DFT-PBEsol run on cluster of 4 Co atoms on a WS₂ monolayer, minimum-energy configuration found, non-reacted with the surface (remark: the same calculation in r2SCAN+rVV10 missed its lab check; rests on an intact structure that is metastable against reacting with the surface) finished: adatom detachment energy (one atom, final state an isolated adatom) = 0.80 eV, dissociation energy into adsorbed 2-atom and 2-atom clusters = 1.23 eV
DFT-PBEsol run on a 5-atom Cu cluster on bare α-MoO3(010), lowest form found, unreacted with the surface (remark: the same calculation in r2SCAN+rVV10 missed its lab check; may include a change of the surface itself; an atom lies within the surface) finished: adatom detachment energy (one atom, final state an isolated adatom) = -0.43 eV
DFT-PBEsol run on a 3-atom W cluster on hydroxylated α-Al2O3(0001), with 15.3 bridging OH per nm², lowest form found, unreacted with the surface (remark: the same calculation in r2SCAN+rVV10 missed its lab check; may include a change of the surface itself; rests on an intact structure that is metastable against reacting with the surface) finished: adatom detachment energy (one atom, final state an isolated adatom) = 5.25 eV
rev-vdW-DF2 run on Rh_6/β-Si₃N₄(101̄0) with surface NH₂ and NH densities of 4.5 and 4.5 nm⁻², respectively, minimum-energy configuration found, non-reacted with the surface (remark: the same calculation in r2SCAN+rVV10 missed its lab check; an atom lies within the surface; may include a change of the surface itself) finished: adatom detachment energy (one atom, final state an isolated adatom) = 2.31 eV
rev-vdW-DF2 run on 5-atom Al cluster on the bare, p(2×2)-reconstructed Ge(100) surface with buckled dimers, minimum-energy configuration found, non-reacted with the surface (remark: the same calculation in r2SCAN+rVV10 missed its lab check; an atom lies within the surface; a much lower form may have been missed; rests on an intact structure that is metastable against reacting with the surface; the flat form isn't level) finished: adatom detachment energy (one atom, final state an isolated adatom) = 0.92 eV
r²SCAN+rVV10 run on cluster of 4 Ir atoms on a MoS₂ monolayer, minimum-energy configuration found, non-reacted with the surface (remark: this method missed its lab check; rests on an intact structure that is metastable against reacting with the surface) finished: adatom detachment energy (one atom, final state an isolated adatom) = 2.25 eV, dissociation energy into adsorbed 2-atom and 2-atom clusters = 2.83 eV
r²SCAN+rVV10 run on Mo_4 on clean TiC(100), minimum-energy configuration found, non-reacted with the surface (remark: this method missed its lab check; rests on an intact structure that is metastable against reacting with the surface) finished: adatom detachment energy (one atom, final state an isolated adatom) = 2.63 eV
r²SCAN+rVV10 run on 6-atom Al nanocluster on the (0001) face of 4H-SiC, with one hydrogen atom bound to each outermost silicon atom, minimum-energy configuration found, non-reacted with the surface (remark: this method missed its lab check; a larger cell may hold a lower, longer shape; rests on an intact structure that is metastable against reacting with the surface) finished: adatom detachment energy (one atom, final state an isolated adatom) = 2.95 eV
r²SCAN+rVV10 run on Rh ad-cluster of 5 atoms on Ir(111), minimum-energy configuration found, non-reacted with the surface (remark: this method missed its lab check; a larger cell may hold a lower, longer shape; its magnetic state differs between methods) finished: adatom detachment energy (one atom, final state an isolated adatom) = 0.96 eV
r²SCAN+rVV10 run on supported Pt_5 cluster on bare c-TaN(100) with a distorted substrate, minimum-energy configuration found, non-reacted with the surface (remark: this method missed its lab check; rests on an intact structure that is metastable against reacting with the surface; the program warned about an electronic state; the slab's magnetism may be an artefact; a soft, vacancy-free slab, unlike the real crystal) finished: adatom detachment energy (one atom, final state an isolated adatom) = 1.03 eV
r²SCAN+rVV10 run on 3-atom Cu cluster on Ru(0001), with a full layer of H in fcc hollows, minimum-energy configuration found, non-reacted with the surface (remark: this method missed its lab check; rests on an intact structure that is metastable against reacting with the surface) finished: adatom detachment energy (one atom, final state an isolated adatom) = 0.95 eV
rev-vdW-DF2 run on 5-atom Ti cluster on the bare, p(2×2)-reconstructed Si(100) surface with buckled dimers, minimum-energy configuration found, non-reacted with the surface (remark: the same calculation in r2SCAN+rVV10 missed its lab check; may include a change of the surface itself; an atom lies within the surface; a larger cell may hold a lower, longer shape; rests on an intact structure that is metastable against reacting with the surface; the flat form isn't level) finished: adatom detachment energy (one atom, final state an isolated adatom) = -0.35 eV
rev-vdW-DF2 run on 5-atom Au cluster supported on α-cristobalite SiO₂(101) with a single-silanol density of 4.9 nm⁻², minimum-energy configuration found, non-reacted with the surface (remark: the same calculation in r2SCAN+rVV10 missed its lab check; may include a change of the surface itself) finished: adatom detachment energy (one atom, final state an isolated adatom) = 1.60 eV
rev-vdW-DF2 run on a 6-atom In cluster on monolayer WSe2, lowest form found, unreacted with the surface (remark: the same calculation in r2SCAN+rVV10 missed its lab check; a larger cell may hold a lower, longer shape) finished: adatom detachment energy (one atom, final state an isolated adatom) = 1.26 eV
r²SCAN+rVV10 run on Ru_4 on clean RuO₂(110), minimum-energy configuration found, non-reacted with the surface (remark: this method missed its lab check; rests on an intact structure that is metastable against reacting with the surface; the slab's magnetism may be an artefact) finished: adatom detachment energy (one atom, final state an isolated adatom) = 2.31 eV, dissociation energy into adsorbed 2-atom and 2-atom clusters = 2.47 eV
DFT-PBEsol run on Pd_6 cluster on the clean Ti-terminated TiN(111) surface, minimum-energy configuration found, non-reacted with the surface (remark: the same calculation in r2SCAN+rVV10 missed its lab check; includes a change of the slab's own moment; a larger cell may hold a lower, longer shape; the program warned about an electronic state; the slab's magnetism may be an artefact) finished: adatom detachment energy (one atom, final state an isolated adatom) = 0.50 eV
DFT-PBEsol run on Cu_6 on clean GaAs(110), minimum-energy configuration found, non-reacted with the surface (remark: the same calculation in r2SCAN+rVV10 missed its lab check; may include a change of the surface itself; an atom lies within the surface; a larger cell may hold a lower, longer shape; rests on an intact structure that is metastable against reacting with the surface) finished: adatom detachment energy (one atom, final state an isolated adatom) = 0.68 eV
r²SCAN+rVV10 run on Ag_5 on clean InP(110), minimum-energy configuration found, non-reacted with the surface (remark: this method missed its lab check; an atom lies within the surface; may include a change of the surface itself; rests on an intact structure that is metastable against reacting with the surface; the flat form isn't level) finished: adatom detachment energy (one atom, final state an isolated adatom) = 0.27 eV
r²SCAN+rVV10 run on Au_6 on clean ZrN(100), minimum-energy configuration found, non-reacted with the surface (remark: this method missed its lab check; a larger cell may hold a lower, longer shape; the program warned about an electronic state) finished: adatom detachment energy (one atom, final state an isolated adatom) = 0.17 eV
DFT-PBEsol run on 3-atom Cu cluster on bare Si0.5Ge0.5(100), with buckled dimers (p(2×2)), minimum-energy configuration found, non-reacted with the surface (remark: the same calculation in r2SCAN+rVV10 missed its lab check; an atom lies within the surface; may include a change of the surface itself) finished: adatom detachment energy (one atom, final state an isolated adatom) = 0.57 eV
r²SCAN+rVV10 run on a 5-atom Ir cluster on monolayer MoTe2, lowest form found, unreacted with the surface (remark: this method missed its lab check; rests on an intact structure that is metastable against reacting with the surface) finished: adatom detachment energy (one atom, final state an isolated adatom) = 1.81 eV, dissociation energy into adsorbed 3-atom and 2-atom clusters = 3.56 eV
r²SCAN+rVV10 run on cluster of 4 Ti atoms on adsorbate-free tetragonal W₂N(001) isostructural with β-Mo₂N, minimum-energy configuration found, non-reacted with the surface (remark: this method missed its lab check; rests on an intact structure that is metastable against reacting with the surface; the program warned about an electronic state; the slab's magnetism may be an artefact; the surface is metastable, as it has a lower form) finished: adatom detachment energy (one atom, final state an isolated adatom) = 1.14 eV
DFT-PBEsol run on a 5-atom Mo cluster on Rh(111), lowest form found, unreacted with the surface (remark: the same calculation in r2SCAN+rVV10 missed its lab check; rests on an intact structure that is metastable against reacting with the surface) finished: adatom detachment energy (one atom, final state an isolated adatom) = 0.62 eV
RPBE run on Ru ad-cluster of 6 atoms on Cu(111), minimum-energy configuration found, non-reacted with the surface (remark: the same calculation in r2SCAN+rVV10 missed its lab check; the program warned about an electronic state) finished: adatom detachment energy (one atom, final state an isolated adatom) = 2.33 eV